Calculated properties

the study of a defect (r2SCAN, against HSE06's band edges) run on Cu6Mg3As4S12 (R3, #146), Ni-for-Cu substitution finished: defect's formation energy in mid-gap, under the growth that favours it = 0.56 eV
the study of a defect (r2SCAN, against HSE06's band edges) run on Li3Cu2Al5Se4S6 (C222, #21), As-for-Se substitution finished: defect's formation energy in mid-gap, under the growth that favours it = 1.26 eV
the study of a defect (r2SCAN, against HSE06's band edges, with one trapped carrier's self-interaction removed) run on K2Cu2HfTe4 (P42/mcm, #132), interstitial H finished: defect's formation energy in mid-gap, under the growth that favours it = 1.62 eV
the study of a defect (r2SCAN+rVV10, against HSE06's band edges) run on Mo2SeS3 (Pnma), interstitial H finished: defect's formation energy in mid-gap, under the growth that favours it = 1.95 eV
the study of a defect (r2SCAN, against HSE06's band edges) run on RbScAl4CTeSe5 (Cm, #8), B-for-C substitution finished: defect's formation energy in mid-gap, under the growth that favours it = 0.74 eV
the study of a defect (r2SCAN, against HSE06's band edges) run on Ag2AlBSe4 (I-4, #82), interstitial H finished: defect's formation energy in mid-gap, under the growth that favours it = 1.42 eV
the study of a defect (r2SCAN+rVV10, against HSE06's band edges, with one trapped carrier's self-interaction removed) run on Na5In2Ga3O10 (C2/m), Na vacancy finished: defect's formation energy in mid-gap, under the growth that favours it = 0.71 eV
the study of a defect (r2SCAN+rVV10, against HSE06's band edges) run on BeZnGaAlSbAsTe2 (R3m, #160), interstitial H finished: defect's formation energy in mid-gap, under the growth that favours it = 1.09 eV
the study of a defect (r2SCAN+rVV10, against HSE06's band edges) run on AgCuAl2S4 (I-4, #82), P-for-S substitution finished: defect's formation energy in mid-gap, under the growth that favours it = 1.21 eV
the study of a defect (r2SCAN, against HSE06's band edges) run on Sr2SnSe3 (C2/c, #15), interstitial H finished: defect's formation energy in mid-gap, under the growth that favours it = 1.42 eV
the study of a defect (r2SCAN, against HSE06's band edges) run on MgScReN4 (Imma, #74), Mg vacancy finished: defect's formation energy in mid-gap, under the growth that favours it = 2.49 eV
the study of a defect (r2SCAN+rVV10, against HSE06's band edges) run on wurtzite BP (P63mc, #186), interstitial H finished: defect's formation energy in mid-gap, under the growth that favours it = 3.36 eV
the study of a defect (r2SCAN, against HSE06's band edges, with one trapped carrier's self-interaction removed) run on BaSrSn2Se3S (P21), Sb on Se's site finished: defect's formation energy in mid-gap, under the growth that favours it = 0.93 eV
the study of a defect (r2SCAN+rVV10, against HSE06's band edges) run on Ag2MgSnSe4 (I-42m, #121), interstitial H finished: defect's formation energy in mid-gap, under the growth that favours it = 1.28 eV
the study of a defect (r2SCAN, against HSE06's band edges) run on ZnBeTe2 (I-42d, #122), P-for-Te substitution finished: defect's formation energy in mid-gap, under the growth that favours it = 0.01 eV
the study of a defect (r2SCAN, against HSE06's band edges, with one trapped carrier's self-interaction removed) run on LuYO2(O2) (Cm, #8), Sr-for-Y substitution finished: defect's formation energy in mid-gap, under the growth that favours it = -0.75 eV